Simulation summary

According to scalar-relativistic LDA, a two-atom system of uncharged As and Br in free space (classical trajectories on the repulsive branch of the lowest potential curve found, at the stated c.m. energy) (remark: not checked against measurements) has a momentum-transfer cross section (at 100 eV) of 4.18 Å², a momentum-transfer cross section (at 300 eV) of 2.55 Å², a momentum-transfer cross section (at 1000 eV) of 1.41 Å² and a momentum-transfer cross section (at 3000 eV) of 0.734 Å².

According to scalar-relativistic PBE0, a two-atom system of uncharged Zr and Cd in free space (classical trajectories on the repulsive branch of the lowest potential curve found, at the stated c.m. energy) (remark: not checked against measurements) has a momentum-transfer cross section (at 100 eV) of 5.05 Å², a momentum-transfer cross section (at 300 eV) of 3.17 Å², a momentum-transfer cross section (at 1000 eV) of 1.81 Å² and a momentum-transfer cross section (at 3000 eV) of 0.968 Å².

According to scalar-relativistic ωB97M-V, a two-atom system of uncharged Kr and Rb in free space (classical trajectories on the repulsive branch of the lowest potential curve found, at the stated c.m. energy) (remark: not checked against measurements) has a momentum-transfer cross section (at 100 eV) of 5.32 Å², a momentum-transfer cross section (at 300 eV) of 3.03 Å², a momentum-transfer cross section (at 1000 eV) of 1.53 Å² and a momentum-transfer cross section (at 3000 eV) of 0.802 Å².

According to scalar-relativistic r2SCAN, a two-atom system of uncharged Ni and As in free space (classical trajectories on the repulsive branch of the lowest potential curve found, at the stated c.m. energy) (remark: not checked against measurements) has a momentum-transfer cross section (at 100 eV) of 3.55 Å², a momentum-transfer cross section (at 300 eV) of 2.29 Å², a momentum-transfer cross section (at 1000 eV) of 1.25 Å² and a momentum-transfer cross section (at 3000 eV) of 0.631 Å².

According to scalar-relativistic r2SCAN, a two-atom system of uncharged Re and Hg in free space (classical trajectories on the repulsive branch of the lowest potential curve found, at the stated c.m. energy) (remark: not checked against measurements) has a momentum-transfer cross section (at 100 eV) of 5.79 Å², a momentum-transfer cross section (at 300 eV) of 3.80 Å², a momentum-transfer cross section (at 1000 eV) of 2.27 Å² and a momentum-transfer cross section (at 3000 eV) of 1.33 Å².

According to scalar-relativistic LDA, a two-atom system of uncharged B and Sr in free space (classical trajectories on the repulsive branch of the lowest potential curve found, at the stated c.m. energy) (remark: not checked against measurements) has a momentum-transfer cross section (at 100 eV) of 2.48 Å², a momentum-transfer cross section (at 300 eV) of 1.35 Å², a momentum-transfer cross section (at 1000 eV) of 0.588 Å² and a momentum-transfer cross section (at 3000 eV) of 0.241 Å².

According to scalar-relativistic r2SCAN, a two-atom system of uncharged N and Cr in free space (classical trajectories on the repulsive branch of the lowest potential curve found, at the stated c.m. energy) (remark: not checked against measurements) has a momentum-transfer cross section (at 100 eV) of 1.88 Å², a momentum-transfer cross section (at 300 eV) of 1.13 Å², a momentum-transfer cross section (at 1000 eV) of 0.535 Å² and a momentum-transfer cross section (at 3000 eV) of 0.219 Å².

At the scalar-relativistic PBE0 level, a two-atom system of uncharged Mn and Sn in free space (classical trajectories on the repulsive branch of the lowest potential curve found, at the stated c.m. energy) (remark: not checked against measurements) shows a momentum-transfer cross section (at 100 eV) of 4.53 Å², a momentum-transfer cross section (at 300 eV) of 2.76 Å², a momentum-transfer cross section (at 1000 eV) of 1.45 Å² and a momentum-transfer cross section (at 3000 eV) of 0.769 Å².